DFT results

Formula	Space group	System	Theory	Remark	Result
tetragonal-phase WSi<sub>2</sub>(110) / TiN(111) (Ti-terminated) coincidence interface containing interstitial B	-	solute coverage 1 atom per 0.71 nm², 4:9 coincidence cell, 0.2° rotation, TiN strained 1.2% and 0.4%	r2SCAN	not checked against measurements; an idealized interface, with no sites tried inside the TiN; the conductor would break within itself first	free surface segregation energy, bulk WSi<sub>2</sub> interstitial site → TiN fracture surface (negative when surface-bound) -2.00 eV
pristine Ni(111)	-	ordered monolayer of the carboxylic acid C13H26O2 (R-COOH → RCOO* + ½ H2, R = dodecyl), surface density 4.81 molecules per nm², 1 in each cell	BEEF-vdW on rev-vdW-DF2 geometries	not checked against measurements; uncertain by about 0.2 μB	Δμ<sub>spin</sub> of the ferromagnetic slab (coated − uncoated) 0.2 μB per molecule
cristobalite-like GeSe<sub>2</sub>	I-42d	Bi atom occupying a Se lattice site (Bi<sub>Se</sub>)	HSE06	spin-orbit coupling matters here, and is left out; a charge may not be stable; the host's gap may be too narrow; not checked against measurements	transition level (3+/1+) above E<sub>v</sub> 0.02 eV; transition level (3+/1+) below E<sub>c</sub> 2.42 eV
low-cristobalite SiO<sub>2</sub>(101) (single-silanol coverage: 4.9 nm⁻²)	-	gain peak (mostly the C-C stretch of CH3 bonded to C) in the infrared difference spectrum (after less before, reacting groups only, field normal to the surface, 20 cm-1 line width) of the step O-HfCl3* + tBuOH → O-HfCl2(OtBu)* + HCl (earlier: HfCl4 binds at O-H and loses Cl as HCl), in-plane cell area of 1.6 nm²	r²SCAN+rVV10	such values missed their lab check in r2SCAN+rVV10; the product may have lower forms	ν̃_harm 1263 cm^-1